Computed values

clean Cu(111) surface, reaction MeSH → SMe* + H* (by S-H scission; MeSH = methanethiol), 10 Pa gas pressure, 0.88 nm² cell | transition-state theory on rev-vdW-DF2//r²SCAN+rVV10 (remark: this method missed its lab check on sticking probabilities) | Arrhenius activation energy of the reaction from the adsorbed state at 250 °C 0.36 eV | log10 k_fwd (k_fwd in s⁻¹, adsorbed reactant) at 250 °C 9.6 | log k_b (base 10, backward reaction, s⁻¹) at 250 °C 4.6 | log10 of the probability of reaction per gas-surface collision at 250 °C -0.8
GaN (wurtzite), B content 4.17% of cation sites, (0001) film biaxially strained by -1%, one Ga₄₆B₂N₄₈ SQS, P reversal in 48 f.u., lowest path found, path unconstrained | r2SCAN (remark: not checked against measurements) | ferroelectric switching barrier 114.3 meV per formula unit
gaseous RuCl2(CO)3⁺, doublet, cation of: tricarbonyldichlororuthenium | ωB97X-D3(BJ) | zero-point energy correction 0.761 eV
amorphous InGaZnO4, O atom (bonded to 2 In, 1 Ga and 1 Zn; 3.03 Å from the defect) at an O vacancy holding two H (charge 0; as two H on metals; the missing O was bonded to 1 In and 2 Ga; nearest metals Ga at 2.0 Å, Ga at 2.0 Å, In at 2.4 Å, Zn at 2.9 Å and Zn at 3.0 Å) | HSE06 on r²SCAN geometries (remark: such values missed their lab check; a learned potential made the glass) | C_Q(¹⁷O) 4.81 MHz
AlMe3 adsorbed on α-cristobalite SiO2(101) with 4.9 F per nm², adsorbed without dissociation, 0.61/nm² | ωB97M-V//r²SCAN+rVV10 (remark: not checked against measurements) | energy of adsorption from one-half of an isolated hexamethyldialuminum molecule -0.04 eV
H₂O* → OH* + H* on the Si-terminated NiSi₂(111) surface | RPBE//rev-vdW-DF2 | activation energy from the adsorbed reactant 0.60 eV | E_TS − E(gas-phase reactant) 0.65 eV
Nb2C (space group P-3m1), r2SCAN structure | r²SCAN + SOC + Boltzmann transport with a constant relaxation time (remark: the same calculation in r2SCAN missed its lab check on Hall coefficients for a constant mean free path; the lattice has imaginary phonons at 295 K in one or more functionals) | low-field ordinary Hall constant at 295 K for a field applied along the a direction (positive if hole-like) -38.3 ×10⁻¹⁰ m³/C | low-field ordinary Hall coefficient R_H at 295 K for B ∥ c -27.7 ×10⁻¹⁰ m³/C | low-field ordinary Hall constant at 295 K, averaged over field directions (positive if hole-like) -34.8 ×10⁻¹⁰ m³/C
one Mo atom on free-standing pristine monolayer 1H-MoTe2, where it lands, in a periodic sheet of 63 atoms | r²SCAN+rVV10 | absolute HOMO level on the vacuum scale, atom side -4.21 eV | LUMO energy relative to the vacuum level on the atom's side -3.86 eV
a-Al₂O₃ slab with 7.2 surface OH per nm², H2O adsorbed on a full inhibitor layer of (dimethylamino)trimethylsilane (bound by SiMe3(NMe2) + H* → SiC3H9* + C2H7N; 2.7 per nm²), 10 Pa gas pressure, 1.11 nm² cell | transition-state theory on optB88-vdW//r²SCAN+rVV10 (remark: r2SCAN+rVV10 missed its lab check on layers' densities and losses; one patch of a glass that a learned potential made; the slab has a lower form) | log10(θ) at adsorption-desorption equilibrium for the intact molecule, 250 °C, reactions ignored -5.2
Rh(111) clean surface, reaction SiH2Cl2 → SiH2Cl* + Cl* (dissociative adsorption), in-plane supercell area 0.99 nm² | rev-vdW-DF2//r²SCAN+rVV10 (remark: not checked against measurements; its electronic state is in doubt; r2SCAN+rVV10's magnetism here may be an artefact) | adsorption energy prior to reaction, negative for binding -0.50 eV
isolated Ru adatom on 2 ML of pseudomorphic Pd on Mo(110) | RPBE (remark: not checked against measurements; the adatom is metastable, as it's lower once it enters or rearranges the surface; the adatom is partly embedded, or the surface buckles under it; probably depends on the cell's size; the added element's arrangement is assumed) | activation energy for adatom hopping along the easiest direction 0.688 eV | E_a for exchange with a surface atom 0.698 eV
Cl substituting for Al at the Σ11 (113)[1-10] symmetric tilt grain boundary in L12 Al3Sc, most stable site, one solute atom per 1.11 nm² | r2SCAN | shortest Cl-Sc distance from the solute 2.51 Å | shortest Cl-Al distance from the solute 3.08 Å | Bader charge of the Cl solute -0.93 e | chlorine solute atomic volume from Voronoi analysis 19.5 Å3
H-segregated Cu(111)/wz-AlN(0001) coincidence interface, Al-terminated, 0.72 nm² of interface per solute atom, surface cell ratio 13:9, relative rotation 13.9°, residual AlN strain -2.2% / -2.2% | RPBE (remark: the same calculation in r2SCAN missed its lab check; an idealized interface, with no sites tried inside the AlN; the conductor would break within itself first; includes a transfer of charge that parted faces wouldn't have) | change in ideal work of separation per segregant atom, Rice-Wang thermodynamic model, segregant on the AlN fracture surface (negative if embrittling) -1.24 eV
the gas-phase dissociative ionization e⁻ + CH2F → CH2 + F⁺ + 2 e⁻ | r²SCAN-D4//ωB97X-D3(BJ) (remark: not checked against measurements) | 0 K thermochemical limit for the reaction 22.61 eV
an O vacancy near the interface of amorphous SiO2 on amorphous InGaZnO4 (model 2), 5.7 Å into the amorphous SiO2 from interface 2, at a site bonded to 2 Si, Fermi level at the VBM of amorphous InGaZnO4, against O2 molecules | HISS (remark: one site in one model; not converged with the cell's size; not checked against measurements) | formation energy (q = +1) 3.35 eV
a single Al adatom on Ni(111) | r²SCAN+rVV10 (remark: this method missed its lab check on barriers) | activation energy for adatom hopping along the easiest direction 0.083 eV
bixbyite In2O3 (space group Ia-3), interstitial As, charge +3, no free-carrier scattering, 1e20 defects/cm³ | r²SCAN + T-matrix and Boltzmann transport (remark: this method missed its lab check on dopants that give free carriers; the defect's scattering is probably a little low; rough, as an atom is too loosely held to be harmonic) | loss of lattice thermal conductivity (LTC) at 300 K 62 % | defect-induced thermal resistivity at 300 K 120 m K/kW
AlN (wurtzite), In content 8.33% of cation sites, (0001) thin film under -2% biaxial strain, one quasirandom Al₄₄In₄N₄₈ supercell | r²SCAN+rVV10 | average Born dynamical charge of Al transverse to the c axis 2.54 e | mean Born effective charge of aluminum parallel to the c axis 2.68 e | average Born dynamical charge of In transverse to the c axis 2.59 e | mean Born effective charge of indium parallel to the c axis 2.77 e | average Born dynamical charge of N transverse to the c axis -2.54 e | mean Born effective charge of nitrogen parallel to the c axis -2.68 e
α-bismuth(III) telluride, Asᵢ, optimal growth conditions for doping, As at 0 eV on a chemical-potential scale where the pure element is 0 | r²SCAN+rVV10 with HSE06 band edges (remark: a lower state may be missing; not checked against measurements) | formation energy (E_F = E_g/2) 1.68 eV
gaseous Si(OMe)3(OCH2CF3), name: trimethoxy(2,2,2-trifluoroethoxy)silane | ωB97M-V without VV10//ωB97X-D3(BJ) | dipole moment μ 2.45 D
gas-phase ion-pair formation e⁻ + ZnMe(nBu) → ZnMe⁻ + nBu⁺ (rearranged) + e⁻ | r²SCAN-D4//ωB97X-D3(BJ) (remark: not checked against measurements) | 0 K thermochemical limit for the reaction 9.07 eV
Al in place of one Si atom 1.5 Å below the Si-terminated IrSi(011) surface, axes b < a < c | rev-vdW-DF2 | vertical offset of Al above the highest atoms of the clean substrate -1.63 Å | off-centre displacement of the aluminum atom 0.15 Å | Al–Ir NN distance 2.51 Å | Al–Si NN distance 2.61 Å | Bader net atomic charge Q(Al) 2.01 e | largest atomic displacement in the host lattice 0.18 Å
B-Nb2O5 (space group C2/c), Mg on Nb's site | r²SCAN with HSE06 band edges (remark: a further charge may be stable) | highest thermodynamically stable charge state -1 e | lower limit of the stable charge states -3 e
gaseous WF5(NH2)⁺, doublet, cation of: amidopentafluorotungsten | ωB97X-D3(BJ) | maximum Hirshfeld spin population on a single F atom 0.02 | Hirshfeld spin population of the amido group 0.94
amorphous In-Ga-Zn oxide (In:Ga:Zn = 5:1:6), O atom (bonded to 1 In and 2 Zn; to 1 In and 3 Zn without the defect; 2.29 Å from the defect) at interstitial H (charge -1; as a hydroxyl; nearest metals Zn at 2.4 Å, Zn at 2.5 Å, In at 2.5 Å, Zn at 2.5 Å and In at 2.9 Å) | HSE06 on r²SCAN geometries (remark: such values missed their lab check; a learned potential made the glass; metals trap two of the electrons, and in HSE06 such forms are almost never as stable as charge +1; includes a lasting rearrangement of the glass) | C_Q(¹⁷O) 3.64 MHz
amorphous Ga2O3, O atom (bonded to 3 Ga; 3.12 Å from the defect) at an O vacancy (charge +2; the missing O was bonded to 3 Ga; nearest metals Ga at 2.4 Å, Ga at 2.4 Å, Ga at 3.0 Å, Ga at 3.2 Å and Ga at 3.5 Å) | HSE06 on r²SCAN geometries (remark: such values missed their lab check; a learned potential made the glass; includes a lasting rearrangement of the glass) | C_Q(¹⁷O) 3.75 MHz
rutile germania, P_Ge, q = +1, without phonon-carrier scattering, orientational average | r²SCAN + T-matrix and Boltzmann transport (remark: this method missed its lab check on dopants that give free carriers; the defect's scattering is probably a little low) | phonon thermal conductivity at 300 K and a defect density of 1 × 10¹⁷ cm⁻³ 53.5 W m-1 K-1 | κ_L at 300 K with 1 × 10¹⁸ defects/cm³ 53.4 W m-1 K-1 | lattice thermal conductivity κ_l (300 K, 1e19 defects/cm³) 52.7 W m-1 K-1 | lattice thermal conductivity at 300 K for a defect concentration of 1 × 10²⁰ cm⁻³ 47.0 W m-1 K-1 | lattice thermal conductivity at 300 K for a defect concentration of 1 × 10²¹ cm⁻³ 28.7 W m-1 K-1
gas-phase abstraction Co(tmeda)Cl2 + H → Co(CH3N(CH3)CH2CHN(CH3)CH3)Cl2 + H2, tmeda: tetramethylethylenediamine | ωB97X-D3(BJ) (remark: spin-contaminated) | reaction entropy ΔS_r (298 K, 1 bar) 34.5 J/(mol K) | ZPE correction to ΔH_rxn -9.9 kJ mol⁻¹
a 3-atom Sb cluster on bare NiSi(010), in the setting Pnma, whose b is the shortest axis, lowest form found, including any reaction with the surface | RPBE (remark: the same calculation in r2SCAN+rVV10 missed its lab check; it reacts with the surface, and a lower structure may well be missing; the thin slab distorts; the surface is metastable, as it has a lower form) | per-atom atomisation energy of the adsorbed cluster into gas-phase atoms, leaving the clean slab 3.01 eV
gas-phase dissociative ionization e⁻ + GeCl2(NEt2) → GeCl(NEt2)⁺ + Cl + 2 e⁻ | ωB97M-V//ωB97X-D3(BJ) (remark: not checked against measurements) | 0 K thermochemical limit for the reaction 10.06 eV
Ca/Hf co-substituted wurtzite AlN with cation-site fractions of 8.33% Ca and 8.33% Hf, (0001) thin film under 0% biaxial strain, one quasirandom Al₄₀Ca₄Hf₄N₄₈ supercell | r²SCAN+rVV10 | effective coordination number of N 3.7 | mean N bond length 1.917 Å
electron-impact ion-pair formation from gas-phase ReO₂Cl giving ReOCl⁺ and O⁻ | ωB97M-V//ωB97X-D3(BJ) (remark: not checked against measurements) | 0 K thermochemical limit for the reaction 14.22 eV